crystal & space group & case & method & remark & result & lab value \\
\hline
Lu4PAsBiSb & P2/m & using the Sc4PAsBiSb cell parameters & rev-vdW-DF2 & - & DOS within ~0.2 eV of E_F 0.182 states/eV per atom & - \\
WF5 & C2/c & - & r2SCAN & - & DOS within ~0.4 eV of E_F 0.548 states/eV per atom & - \\
MgTiIrGa & F-43m & - & LDA & - & electron effective mass 0.84 m_e & - \\
GaAlPSb & P-4m2 & - & r2SCAN & - & formation energy -0.4 eV atom⁻¹ & - \\
Ba2SnO4 (barium orthostannate) & Fddd & - & SevenNet-l3i5 (machine-learned potential) & - & lowest optical phonon frequency at Γ (imaginary shown as negative) 48.44 cm⁻¹ & - \\
BeZn4S2Se3 & R3m & - & SG4 & - & electron effective mass 0.15 m_e & - \\
AgReO4 (silver perrhenate) & I-4 & - & PBEsol & - & incompressibility 3 GPa & AgReO4 (I41/a): bulk modulus 31 GPa \\
C16 RhZr2 & - & - & PET-OMAD-S (machine-learned potential) & - & cell volume per atom 19 Å3/atom & - \\
Zn2HgO3 & R-3m & - & LDA & doubtful & harmonic average of the effective mass of holes over crystal directions 1.049 m_e & - \\
InAlGa2P2Bi2 & Amm2 & - & PET-OMat-S (machine-learned potential) & - & cell volume per atom 28 Å3/atom & - \\
Ga3PSb2 & P3m1 & under an applied pressure of 2 GPa & mBEEF & - & cell volume per atom 25 Å3/atom & - \\
Sr2BiH2 & I4/mmm & - & optB88-vdW & - & DOS within ~0.4 eV of E_F 0.166 states/eV per atom & - \\